First-principles data

[AM05] B2 NiAl [Pm-3m]: B_0 = 177 GPa; vs measured: bulk modulus = 166 GPa
[SevenNet-l3i5 (machine-learned potential)] Zn4InAlO7 [P63/mmc]: B_0 = 146 GPa
[r²SCAN+rVV10] GeHfN2 [R-3m]: B_0 = 178 GPa
[PET-MAD-S 1.6 (machine-learned potential)] ZrSiSe [P4/nmm]: B_0 = 92 GPa; vs measured: bulk modulus = 80 GPa (tetragonal P4/nmm, 298 K, Birch-Murnaghan fit, B0' = 16, high-pressure synchrotron XRD)
[PET-OMat-S (machine-learned potential)] FeReS4 [P2/m]: B_0 = 142 GPa
[PET-OMat-S (machine-learned potential)] PtCo2Si6 [P-3m1]: B_0 = 146 GPa
[MACE-MPA-0+D3(BJ) (machine-learned potential)] Pt3ScAgO8 [R3m, no. 160]: B_0 = 145 GPa
[PET-MAD-S 1.6 (machine-learned potential)] Hg3PtSe3Te [P4/mmm, no. 123]: B_0 = 65 GPa
[Stillinger-Weber (force field)] ordered ZnS0.5Se0.5 [R3m, no. 160]: B_0 = 84 GPa
[PET-MAD-S 1.6 (machine-learned potential)] Cd3Na [Pm-3m, no. 221]: B_0 = 34 GPa
[MACE-MPA-0 (machine-learned potential)] Si5C3Ge2 [R3m, no. 160]: B_0 = 103 GPa
[SevenNet-l3i5 (machine-learned potential)] Cs2AuO4 [I4/mmm]: B_0 = 38 GPa